Simulation summary

Formula & Space group & Case & Method & Result \\
\hline
Nb2Ti4Mo3 & P-3m1 & - & vdW-DF-cx & calculated band gap 0.00 eV \\
SeS & P1 & +3% biaxial strain in the (001) plane & HSE06+D3 & calculated smallest direct gap 3.175 eV; energy relative to the unstrained cell 1.531 meV/atom; mean in-plane stress, positive in tension 0.299 GPa \\
Hg$_{3}$GeO$_{4}$ & P1 & -0.75% biaxial strain parallel to (100) & rev-vdW-DF2 & mean electron effective mass 0.59 m_e \\
ZnIn$_{2}$S$_{2}$TeSe & P1 & - & HSE06 & calculated smallest direct gap 1.934 eV; median energy of the optical transitions 6.015 eV \\
HfRhIn$_{5}$ & P4/mmm & at a pressure of 1 GPa & vdW-DF-cx & density of states within about 0.2 eV of the Fermi level 0.410 states/eV per atom \\
CsBaBi & P4/nmm & at a pressure of 3 GPa & DD-RSH-CAM & calculated band gap 1.51 eV \\
WMn$_{2}$AlB$_{4}$ & Pmmm & at the lattice parameters of CrMn$_{2}$AlB$_{4}$ & MACE-MPA-0 (machine-learned potential) & shear modulus (Hill average) 181.7 GPa; Young's modulus (Hill average) 460.7 GPa; Poisson's ratio (Hill average) 0.268; longitudinal speed of sound in a polycrystal 8.055 km/s; transverse speed of sound in a polycrystal 4.538 km/s; elastic Debye temperature 734.8 K \\
Ti$_{5}$TaRu$_{6}$ & Cmmm & - & AM05 & density of states within about 0.4 eV of the Fermi level 0.493 states/eV per atom \\